Computed values

Na2ZnPH [P21/m] by r2SCAN meta-GGA => atomic volume 17 Å³/atom
Sr2TaN3 [C2/c] by r2SCAN meta-GGA => calculated derivative of the smallest direct gap with respect to ln V 0.86 eV, hydrostatic bulk modulus 74.7 GPa
Ni-Rh-Pt compound Ni6RhPt5 [Immm] by r2SCAN meta-GGA => DOS at EF with SOC 1.09 per eV per atom, E_coh with spin-orbit coupling 4.97 eV atom⁻¹
Sr-Pd-Al compound Sr2Pd3Al5 [Ibam] by r2SCAN meta-GGA => L* (CIELAB colour) 83, CIE a* 0.00, b* value 15, colour coordinate C* (CIELAB) 15
Zr2GaP (zirconium gallium phosphide) [Cmcm] by r2SCAN meta-GGA => ρλ figure of merit along the worst transport axis 27.9 ×10⁻¹⁶ Ω m²
LaMgNiGe2 [P4/nmm] by r2SCAN meta-GGA => distance between the nearest nickel and germanium atoms 2.40 Å, distance between the nearest magnesium and germanium atoms 2.77 Å, distance between the nearest lanthanum and germanium atoms 3.17 Å
Sc-Au-Zn compound Sc4Au5Zn [P4/mmm] by r2SCAN meta-GGA => electric field gradient (EFG) Vzz at zinc nuclei -1.76 ×10²¹ V/m², (Vxx − Vyy)/Vzz at the Zn site 0.00, size of the Zn NMR quadrupolar coupling CQ 5.20 MHz, highest nuclear quadrupole resonance frequency of zinc 1.56 MHz
ZrAuGe2 [P4/nmm] by r2SCAN meta-GGA => ε″ (interband, 0.5 eV) 42, ε″ (interband, 0.75 eV) 49, ε″ (interband, 1 eV) 48, ε″ (interband, 1.25 eV) 39, ε″ (interband, 1.5 eV) 31, ε″ (interband, 2 eV) 26
Sc3Au2Zn2 [Cmmm] by r2SCAN meta-GGA => elastic constant C44 30.0 GPa, elastic constant C55 59.7 GPa, elastic constant C66 52.4 GPa
Sc3Mn3Ge2Si [P-62m] by r2SCAN meta-GGA => ħω_p 1.29 eV, Fermi velocity vF (rms) 1.42 ×10⁵ m/s, ρ·λ 45.5 ×10⁻¹⁶ Ω m², minimum plasma frequency 0.71 eV, maximum plasma frequency 2.00 eV, ρ0λ along the best axis 20.2 ×10⁻¹⁶ Ω m²
Sc2NbN3 (scandium niobium nitride) [Pnma] by r2SCAN meta-GGA => formation energy from the elements -1.9 eV atom⁻¹
CdNp4O12 (cadmium neptunium oxide) [P-1] by r2SCAN meta-GGA => electron DOS mass mde 3.7 m0, conduction-band effective DOS at 300 K 1.8e+20 cm⁻³, separation between the lowest conduction band and the next one of the same spin 0.02 eV, spin splitting between the conduction band edges 0.06 eV, effective hole mass 15 m0, mdh* 8.8 m0
YHf3Zr2N6 [C2/m] by r2SCAN meta-GGA => atomic volume 12 Å³/atom
Na3Cr3GeSe8 [R-3m] by r2SCAN meta-GGA => magnetic moment per atom 0.0 μB/atom
CsNa2Pb2Br7 (cesium sodium lead bromide) [I4/mmm] by r2SCAN+rVV10 => electric field gradient (EFG) Vzz at cesium nuclei -1.01 ×10²¹ V/m², (Vxx − Vyy)/Vzz at the Cs site 0.00, size of the Cs NMR quadrupolar coupling CQ 0.084 MHz, highest nuclear quadrupole resonance frequency of cesium 0.018 MHz, electric field gradient (EFG) Vzz at sodium nuclei 0.027 ×10²¹ V/m², (Vxx − Vyy)/Vzz at the Na site 0.00
Ca-Cu-Ga compound Ca3Cu9Ga2 [Immm] by r2SCAN meta-GGA => atomic volume 17 Å³/atom
BaMgTe2 (barium magnesium telluride) [Pnma] by r2SCAN+rVV10 => me* 0.44 m0
Cu3(TeO3)2Br2 [C2/m] by HSE06 hybrid DFT => calculated direct band gap 3.29 eV, calculated band gap including spin-orbit coupling 3.04 eV
Ca-Au-Ga-Al compound CaAu2GaAl [P4/nmm] by r2SCAN meta-GGA => distance between the nearest gold and aluminum atoms 2.48 Å, distance between the nearest gold and gallium atoms 2.62 Å, distance between the nearest calcium and gold atoms 3.31 Å
BaSrIrSi [R3m] by r2SCAN+rVV10 (remark: metallic, and in good metals electrons carry most of the heat) => Pugh ratio (K/G) 3.63, longitudinal speed of sound 2.71 km s⁻¹, shear sound velocity 1.22 km s⁻¹, vm 1.37 km s⁻¹, TD 128 K, κL,min 0.28 W/m-K
EuSi(PO4)2 [C2/m] by r2SCAN meta-GGA => me* 0.53 m0
Hf-Pd-Bi compound HfPd2Bi [P4/mmm] by r2SCAN meta-GGA => atomic volume 20 Å³/atom
RbNb3O6(TeO3)2 [Pbcm] by HSE06 hybrid DFT => calculated band gap 3.9 eV
ordered LiMg0.25Cd0.75 [P-4m2] by r2SCAN meta-GGA => electric field gradient (EFG) Vzz at magnesium nuclei -0.15 ×10²¹ V/m², (Vxx − Vyy)/Vzz at the Mg site 0.00, size of the Mg NMR quadrupolar coupling CQ 0.744 MHz, highest nuclear quadrupole resonance frequency of magnesium 0.223 MHz
SrAm2Ti2O7 (strontium americium titanium oxide) [I4/mmm] by r2SCAN+U => distance between the nearest titanium and oxygen atoms 1.96 Å, distance between the nearest americium and oxygen atoms 2.38 Å, distance between the nearest strontium and oxygen atoms 2.77 Å
C20H20N4 [P-1] by r2SCAN+rVV10 shifted to the HSE06 gap => refractive index for 589 nm light polarised at an angle of 11° to the b-axis 1.56, refractive index at 589 nm in a direction 39° from the a axis 1.81, 589 nm refractive index for polarization 21° off the c-axis 2.00
magnesium telluride [F-43m] by r2SCAN+rVV10 => modulus of elasticity in shear 13.2 GPa, E 35.5 GPa, Poisson's ratio 0.35, crystal density 3.78 g/cc, hydrostatic bulk modulus 38.5 GPa, universal anisotropic index 1.0; vs experimental value: MgTe (wurtzite, P63mc): density 3.85 g/cm³
Zr-Zn-In compound Zr5Zn4In [P4/mmm] by r2SCAN meta-GGA => mean imaginary part of the interband dielectric function from 800 to 2500 nm 33
Cr-Co-Al compound CrCo5Al6 [Cmmm] by r2SCAN meta-GGA => spontaneous magnetization 0.33 T, electron spin polarisation at εF 6 %
Hf-Mo-Ni compound Hf9Mo4Ni [P63/mmc] by r2SCAN meta-GGA => incompressibility 149 GPa
La-Ni-Ir compound La6NiIr3 [P21/m] by r2SCAN meta-GGA => La 5d projected DOS at the Fermi level (states/eV per La atom) 0.68, La 4f projected DOS at the Fermi level (states/eV per La atom) 0.065, Ir 5d projected DOS at the Fermi level (states/eV per Ir atom) 0.12, Ni 3d projected DOS at the Fermi level (states/eV per Ni atom) 0.29
Mo-Rh-Ir compound MoRh4Ir [Cmmm] by r2SCAN meta-GGA => ε″ (interband, 3 eV) 25, ε″ (interband, 5 eV) 5.5